Computed values

With HSE06, we obtain for the hexagonal elpasolite Cs₂NaAlF₆(011̄2) surface (top layer Cs, then F, from the bulk band edges) an electron affinity of -1.27 eV.

With HSE06, we obtain for Be_{C}-Be_{C} in diamond (carbon) a binding energy (positive if bound) for (Be_{C}-Be_{C})• formed from Be_{C}× + Be_{C}• of 3.22 eV, a binding energy (positive if bound) for (Be_{C}-Be_{C})× formed from Be_{C}× + Be_{C}× of 3.12 eV, a binding energy (positive if bound) for (Be_{C}-Be_{C})′ formed from Be_{C}′ + Be_{C}× of 2.98 eV and a binding energy (positive if bound) for (Be_{C}-Be_{C})′′ formed from Be_{C}′ + Be_{C}′ of 2.33 eV.

Calculations on the (110) surface of MgCdZn2Te4 [I-42m] (ending in Zn2Te2 over MgCdTe2, from the bulk band edges) with r2SCAN+rVV10 yield an electron affinity of 3.89 eV.

Calculations on a (0 1 0) slab of silver chromium telluride (Ag₂CrTe₄) [Imma] (top layer half a layer of Ag, then Te) with r2SCAN+rVV10 yield a mean of the two principal surface stresses (tension positive) of -0.1 N/m.

With r2SCAN+rVV10 with HSE06 band edges, we obtain for the point defect Cr_{Y} in barium yttrium aluminum selenide (Ba₂YAlSe₅) [P1̄] (remark: further charges may be stable) a donor level (+/0) above Ev of 0.19 eV, a donor level (+/0) below Ec of 2.34 eV, an acceptor level (0/-) above Ev of 1.75 eV and an acceptor level (0/-) below Ec of 0.78 eV.

With r2SCAN with HSE06 band edges, we obtain for the point defect Liᵢ in dirhodium trioxide [Pbcn] (at the allowed chemical potentials that minimize its formation energy) a defect formation energy E^f for a mid-gap Fermi level of 2.77 eV.

Calculations on the point defect V_{Mg} in Ba-Mg-Bi compound Ba₂MgBi₂ [Cmc2₁] with r2SCAN+rVV10 with HSE06 band edges (remark: further charges may be stable) yield a double acceptor level (-/2-) above Ev of 0.16 eV and a double acceptor level (-/2-) below Ec of 0.80 eV.

Calculations on the (11-1) surface of GeSi2S6 [C2/c] (ending in S over S and SiS, from the bulk band edges) with HSE06 yield an ionization potential (IP) of 6.73 eV.